When AlCl3 adsorption on Si(100)-2×1 with a single F on each atom of every dimer (molecular adsorption, coverage 0.85 nm⁻²) is calculated with r2SCAN+rVV10 (remark: at best metastable, as a reacted form is lower in r2SCAN+rVV10), the deformation energy of the surface is 0.34 eV, the deformation energy of the adsorbate is 0.24 eV, the interaction energy of the deformed adsorbate and surface is -1.62 eV, the nonlocal dispersion term of the adsorption energy is -0.40 eV, the zero-point energy change on adsorption is 0.03 eV and the highest harmonic wavenumber of the adsorbate is 613 cm-1.
We ran r2SCAN+rVV10 on the reaction O-H* + Ru(C6H6)(chd) → O-Ru(C6H6)(chd·H)* (Ru(C6H6)(chd) = (benzene)(1,3-cyclohexadiene)ruthenium) at a full inhibitor layer of (dimethylamino)trimethylsilane (bound by SiMe3(NMe2) + H* → SiC3H9* + C2H7N; 2.8 per nm²), less one molecule per cell, on amorphous SiO2 with 4.1 OH per nm² (1.45 nm² cell) (remark: not checked against measurements; an unconfirmed saddle; one patch of a glass that a learned potential made; the slab has a lower form) and found that its transition-state energy (relative to the separated reactants) is 0.72 eV, its activation barrier (from the adsorbed state) is 1.43 eV and its shift of the transition-state energy by the inhibitor (inhibited less uninhibited surface, each at its best site) is 1.05 eV.
We ran r2SCAN on an O atom (bonded to 2 In and 1 Ga at 1.86 to 2.11 Å) in low-density a-InGaZnO4 (ρ = 4.75 g/cm³) (undefected host, quenched structure no. 3) (remark: such values missed their lab check; a learned potential made the glass) and found that its quadrupole coupling C_Q of ¹⁷O is 4.95 MHz and its field-gradient asymmetry η is 0.12.
We ran scalar-relativistic PBE0 on the isolated neutral Ni–Ga diatomic system (most stable electronic state found, E = 0 for the dissociated atoms) (remark: not checked against measurements) and found that its interaction energy (0.6 Å apart) is 733.2 eV, its interaction energy (0.7 Å apart) is 432.6 eV, its interaction energy (0.8 Å apart) is 258.2 eV, its interaction energy (0.9 Å apart) is 155.2 eV, its interaction energy (1 Å apart) is 94.68 eV and its interaction energy (1.1 Å apart) is 57.46 eV.
We ran PBEsol ΔSCF on r2SCAN+rVV10 geometries on a surface Hf atom (bonded to 4 F and 4 O; 2.2 Å below the adsorbate-free surface's top heavy atom) beside intact adsorbed hexafluoroacetylacetone (enol) on fluorinated monoclinic HfO2(-111) surface (18.3 F/nm²) (adsorbed at an areal density of 0.76/nm²) (remark: its lab check passed, but had no case like this; the surface is metastable, as it has a lower form; its calibration, in a metal, may not carry over; a bond of the surface opens; less sure for a transition metal in a compound) and found that its core-level Hf 4f7/2 binding energy (from the vacuum level of the adsorbate-free surface, calibrated to one measured line) is 24.34 eV.
When the gas-phase dissociation TiCl4(NMe3)⁻ → TiCl4⁻ + NMe3 is calculated with ωB97M-V//ωB97X-D3(BJ) (remark: not checked against measurements; far from the other functionals), the dissociation energy at 0 K is 0.51 eV.
We ran ωB97M-V//PBE0-D3(BJ) on the gas-phase reaction V(tBu)4 → VH(tBu)3 + Me2C=CH2 (remark: not checked against measurements) and found that its reaction enthalpy at 298 K is 78.4 kJ/mol, its Gibbs energy of reaction at 298 K and 1 bar is 19 kJ/mol, its Gibbs energy of reaction at 500 K and 1 bar is -20 kJ/mol and its Gibbs energy of reaction at 700 K and 1 bar is -58 kJ/mol.
When interstitial C (C_i) in 4H-silicon carbide (space group P6_3mc) (4H polytype, charge -1, spin 1/2, about Cs symmetry, nucleus: C with 4 Si at 1.82 to 1.92 Å, 3.7 Å from the atom with the most spin, mean of 2 alike) is calculated with r2SCAN on HSE06 geometries (remark: in a test radical the isotropic part was over 25% off the all-electron value), the isotropic ¹³C hyperfine coupling a is 10.9 MHz and the axial ¹³C hyperfine coupling b (A∥ = a + 2b) is 2.01 MHz.
When a Pt dopant on a Si site (PtSi) in RuSi (ruthenium monosilicide) (space group Pm-3m) is calculated with r2SCAN, the relaxation volume (216-site supercell) is 5.3 Å³, the distance from the defect atom to the nearest Ru atom is 2.62 Å and the Bader charge of the Pt defect atom is -0.56 e.
We ran r2SCAN on an O atom (bonded to 1 In and 2 Zn; to 1 In and 3 Zn without the defect; 3.76 Å from the defect) at interstitial H (charge -1; as H on metal; nearest metals Zn at 1.6 Å, Zn at 1.8 Å, Zn at 2.3 Å, Zn at 3.1 Å and In at 3.3 Å) in a-InZnO (In:Zn = 1:2) (remark: not checked against measurements; a learned potential made the glass; usually not the lowest form at this charge; includes a lasting rearrangement of the glass; without the cell's charged background, about 0.2 eV higher per unit of positive charge; with the core hole its sign may differ) and found that its initial-state O 1s binding-energy shift (relative to its element's mean in the defect-free film) is -0.42 eV and its initial-state O 1s binding-energy shift (relative to the same atom without the defect) is -0.41 eV.
We ran r2SCAN + transition-state theory with r2SCAN vibrations on the Rh surface vacancy on CsCl-structured RhAl(110) with mixed Al–Rh termination (bulk-truncated surface) (remark: this method missed its lab check on pure metals' adatoms) and found that its log10 of the defect's own diffusion coefficient in cm²/s at 300 °C (along [001]) is -20.9, its log10 of the surface mass-transport diffusivity δD in cm³/s at 100 °C (along [001], stoichiometric crystal) is -52.6, its log10 of the surface mass-transport diffusivity δD in cm³/s at 300 °C (along [001], stoichiometric crystal) is -37.8 and its log10 of the surface mass-transport diffusivity δD in cm³/s at 400 °C (along [001], stoichiometric crystal) is -33.6.
When the gas-phase ion-pair formation e⁻ + nacnac → CH3NC(CH3)CHC(CH3)NCH2⁺ + H⁻ + e⁻ (parent molecule: the neutral radical of the N,N'-dimethyl-2,4-pentanediiminato ligand) is calculated with r2SCAN-D4//ωB97X-D3(BJ) (remark: not checked against measurements), the thermochemical threshold energy at 0 K is 8.73 eV.
When the entrance-channel complex of the gas-phase NbF5 + H → NbF4 + HF abstraction (multiplicity = 2) is calculated with ωB97M-V//ωB97X-D3(BJ) (remark: not checked against measurements), the enthalpy at 298 K relative to the separated reactants is 1.2 kJ/mol.
We ran r2SCAN on a free-standing 1.31 nm diameter [100] nanowire of Ag (silver) (space group Fm-3m) (longitudinal transport at 300 K, 32 atoms per period) (remark: not checked against measurements) and found that its ballistic conductance (Fermi level shifted by -0.2 eV) is 10.6 G₀, its ballistic conductance (Fermi level shifted by -0.1 eV) is 11.0 G₀, its ballistic conductance (Fermi level shifted by +0.1 eV) is 14.2 G₀ and its ballistic conductance (Fermi level shifted by +0.2 eV) is 13.0 G₀.
We ran LAK + Boltzmann transport with a constant mean free path on CaRh6As4 (calcium rhodium arsenide) (space group P-6m2) (r2SCAN-relaxed structure) (remark: the same calculation in r2SCAN missed its lab check) and found that its ordinary weak-field Hall coefficient at 295 K (negative if electron-like) (field along a) is -1.02 ×10⁻¹⁰ m³/C, its ordinary weak-field Hall coefficient at 295 K (negative if electron-like) (field along c) is 1.94 ×10⁻¹⁰ m³/C and its ordinary weak-field Hall coefficient at 295 K (negative if electron-like) (averaged over directions) is -0.035 ×10⁻¹⁰ m³/C.
When gaseous SiF3(SH) (name: trifluoro(sulfanyl)silane) is calculated with binary-encounter-Bethe (BEB) theory on Hartree-Fock orbitals with an ωB97M-V threshold (remark: not checked against measurements), the peak total electron-impact ionization cross section is 8.04 Å² and the electron energy at the peak of the ionization cross section is 94 eV.
We ran HSE06 on wz-AlN:Be,Si with 8.33% Be and 8.33% Si as percentages of all cation sites (fully relaxed, single Al40Be4Si4N48 SQS) and found that its longitudinal sound speed along c at open circuit is 11.03 km/s.
We ran r2SCAN + Boltzmann transport with electron-phonon scattering on 1T-hafnium ditelluride (space group P-3m1) (remark: this method missed its lab check on Hall coefficients for a constant mean free path; without dispersion, so weakly bound layers or chains may lie too far apart; its Fermi surface is small, so slight doping could change this greatly; it has a gap, or nearly one, in some functional, so may be no metal; the lattice has imaginary phonons at 295 K in one or more functionals; so anisotropic that a polycrystal's value can lie far from the mean; may not be converged; the phonons aren't converged) and found that its ordinary weak-field Hall coefficient at 295 K (negative if electron-like) (field along a) is 308 ×10⁻¹⁰ m³/C, its ordinary weak-field Hall coefficient at 295 K (negative if electron-like) (field along c) is 1040 ×10⁻¹⁰ m³/C, its ordinary weak-field Hall coefficient at 295 K (negative if electron-like) (averaged over directions) is 553 ×10⁻¹⁰ m³/C and its phonon-limited Hall mobility at 295 K (from the means over directions) is 170 cm²/(V s).
When the aqueous cleavage of the Si-N bond of Si(OPO(OH)2)(OH)2-NHSiH3 (a cluster model of nitride in phosphoric acid) by H3PO4 (3 further explicit waters, etchant at 1 mol/L, associative path) is calculated with ωB97M-V/SMD//B3LYP-D4 (remark: this method missed its lab check), the Gibbs energy of the reactant complex relative to the separated reactants (25 °C) is 0.5 kJ/mol, the Gibbs energy of the first transition state relative to the separated reactants (Si-O forms and 2 H transfers, 25 °C) is 7.7 kJ/mol, the Gibbs energy of the intermediate relative to the separated reactants (adduct, 25 °C) is -31.3 kJ/mol, the Gibbs energy of the second transition state relative to the separated reactants (Si-N breaks, 25 °C) is 1.7 kJ/mol and the Gibbs energy of the product complex relative to the separated reactants (25 °C) is -70.1 kJ/mol.
We ran r2SCAN ΔSCF on r2SCAN+rVV10 geometries on a Hf atom (in C10H10ClHf; bonded to 10 C and Cl, and to 3 Ru of the surface) of reacted HfCp2Cl2 (split into C10H10ClHf (on Ru) and Cl (on Ru)) on clean Ru(0001) surface (adsorbed at an areal density of 0.99/nm²) (remark: its lab check passed, but had no case like this; its calibration, in a metal, may not carry over; other products may be lower; less sure for a transition metal in a compound) and found that its core-level Hf 4f7/2 binding energy (from the Fermi level, calibrated to one measured line) is 15.67 eV.
When breakdown of CH3C(CH)NCHCHNC(CH)CH3 already adsorbed on Al/Ni-terminated NiAl(110) into CH3C(CH)NCHCHN* and CH3CCH* is calculated with RPBE//rev-vdW-DF2 (remark: not checked against measurements), the reaction energy (each species adsorbed separately) is -0.06 eV.
When gaseous Co(allyl) (name: (allyl)cobalt) is calculated with ωB97X-D3(BJ), the zero-point energy is 1.869 eV.
When CH3N* → CH3* + N* on the Si-terminated tetragonal WSi2(112) surface is calculated with r2SCAN+rVV10//rev-vdW-DF2 (remark: not checked against measurements), the reaction energy (each species adsorbed separately) is -0.93 eV.
We ran binary-encounter-Bethe (BEB) theory on Hartree-Fock orbitals with an ωB97M-V threshold on gaseous SiH(OH)2 (name: hydridodihydroxosilicon) (remark: not checked against measurements) and found that its total electron-impact ionization cross section at 70 eV is 6.65 Å², its total electron-impact ionization cross section at 100 eV is 6.63 Å², its total electron-impact ionization cross section at 200 eV is 5.46 Å², its total electron-impact ionization cross section at 500 eV is 3.30 Å² and its total electron-impact ionization cross section at 1000 eV is 2.02 Å².
We ran r2SCAN-D4//ωB97X-D3(BJ) on the gas-phase dissociation InMe2(NiPr2) → InMe(NiPr2) + CH3 (remark: not checked against measurements) and found that its bond dissociation energy at 0 K is 2.41 eV.
We ran harmonic transition-state theory on rev-vdW-DF2 on the reaction Ir(CH2CHCH2)(CO)3* → Ir(CH2CHCH2)(CO)2* + CO* on Ir(111) (remark: this method missed its lab check on barriers; a bond is so stretched that an adsorbate may be little more than its pieces; a ligand is bound by another atom than usual; it probably has a faster way to split) and found that its log10 of the forward rate constant in s⁻¹ (200 °C) is 12.3, its log10 of the forward rate constant in s⁻¹ (300 °C) is 12.5 and its log10 of the forward rate constant in s⁻¹ (400 °C) is 12.6.
We ran r2SCAN on a Zn atom (bonded to 5 O; 3.89 Å from the defect) at an O vacancy holding one H (charge -1; as H on metal; the missing O was bonded to 4 In; nearest metals In at 1.7 Å, In at 2.2 Å, In at 2.3 Å, In at 2.6 Å and In at 3.7 Å) in amorphous 5:1:6 indium-gallium-zinc oxide (remark: not checked against measurements; a learned potential made the glass; it may ionize in a larger cell; metals trap two of the electrons, and in HSE06 such forms are almost never as stable as charge +1; without the cell's charged background, about 0.2 eV higher per unit of positive charge; with the core hole its sign may differ) and found that its initial-state Zn 1s binding-energy shift (relative to its element's mean in the defect-free film) is -0.10 eV and its initial-state Zn 1s binding-energy shift (relative to the same atom without the defect) is 0.06 eV.
When the isolated neutral Ar–Sn diatomic system (unrestricted formalism, lowest electronic state obtained) is calculated with scalar-relativistic r2SCAN, the net number of unpaired spins (1.2 Å apart) is 2, the net number of unpaired spins (1.3 Å apart) is 2, the net number of unpaired spins (1.4 Å apart) is 2, the net number of unpaired spins (1.5 Å apart) is 2, the net number of unpaired spins (1.6 Å apart) is 2 and the net number of unpaired spins (1.8 Å apart) is 2.
When a Sc dopant on a Sn site (ScSn) in tetragonal rutile tin dioxide is calculated with r2SCAN, the Bader charge of the Sc atom (defect charge -1) is 2.16 e.
We ran r2SCAN-D4/SMD//B3LYP-D4 with no outer waters on the aqueous conversion of [RuOF4(H2O)] (octahedral, triplet) to [RuOF4] (square pyramidal, singlet) (equation balanced using liquid H2O) (remark: not checked against measurements) and found that its standard Gibbs energy change at 25 °C is 33.7 kJ/mol.
When one Ni atom on a free-standing 1H-MoTe2 sheet with an isolated Mo vacancy (as adsorbed) is calculated with r2SCAN+rVV10, the Bader charge of Ni is 0.06 e and the shortest Ni-Te distance is 2.49 Å.
We ran r2SCAN on hydrogen interstitial defect in a-In-Ga-O, In/Ga = 1/1 (H bound to a pair of Ga atoms at distances of 1.71 and 2.00 Å, q = -1, no O closer to H than the one at 2.36 Å) (remark: a learned potential made the glass; this method's wavenumbers just missed their lab check) and found that its highest harmonic wavenumber of H is 1444 cm-1 and its Bader charge of H is -0.51 e.